Calculated properties

At the HSE06 level, Hf5Tl2Se8Br6 (space group #147) shows a computed smallest direct band-gap energy Eg,dir of 1.25 eV.
According to HSE06, Si9Sb (space group R3m) has a computed smallest direct band-gap energy Eg,dir of 1.82 eV.
At the HSE06 level, Lu2BaO4 (space group #63) shows a computed smallest direct band-gap energy Eg,dir of 4.47 eV, a density ρ of 8.67 g/cm3 and a decomposition energy (negative if stable) of 45 meV/atom.
At the HSE06 level, TlLuHgSe3 (space group Cmcm) shows a computed smallest direct band-gap energy Eg,dir of 2.18 eV.